Simulation summary

| Compound | Symmetry | System | Theory | Bulk modulus B [GPa] | measured |
|---|---|---|---|---|---|
| magnesium scandium nitride (Mg4Sc2N) | I4/mmm, No. 139 | - | DFT (PBEsol) | 57 | - |
| intermetallic BaCuZn3 | Pm-3m, No. 221 | on the lattice of BaPtZn3 | MACE-MPA-0 (machine-learned potential) | 31 | - |
| manganese molybdenum phosphide (MnMoP2) | P63/mmc, No. 194 | - | PET-OMat-S (machine-learned potential) | 168 | - |
| Ti4Se3S | C2 | - | PET-OMat-S (machine-learned potential) | 111 | - |
| intermetallic TaW2 | Fd-3m, No. 227 | - | DFT (r2SCAN) | 270 | - |
| hafnium cobalt boride (Hf2Co6B) | Fm-3m, No. 225 | - | DFT (PBEsol) | 219 | - |
| zinc tin arsenide (ZnSnAs2) | Ama2, No. 40 | - | PET-OMAD-S (machine-learned potential) | 57 | - |
| BaNi3Si | P4/nmm | - | DFT (PBEsol) | 97 | - |
| Mg2Sc2Cu | I4/mmm | - | DFT (r2SCAN) | 58 | - |
| cubic perovskite LiTaO3 | - | - | DFT (LDA) | 220 | LiTaO3 (R3c): bulk modulus 125.9 GPa (single crystal, 298 K, constant E, Reuss value from measured single-crystal elastic constants) |
| intermetallic Pt2Ag3 | I4/mmm, No. 139 | - | DFT (r2SCAN) | 157 | - |
| molybdenum silicide (MoSi) | P213, No. 198 | - | MACE-MPA-0 (machine-learned potential) | 211 | - |
| CdHg2S2Se | R3m | - | Stillinger-Weber (force field) | 62 | - |
| silver thallium titanium sulfide (Ag3TlTiS4) | P-43m, No. 215 | - | PET-OMAD-S (machine-learned potential) | 42 | - |
| intermetallic Na3Ag3Bi2 | R-3m, No. 166 | - | DFT (PBEsol) | 28 | - |
| intermetallic MgZrPdHg | F-43m, No. 216 | - | DFT (PBEsol) | 117 | - |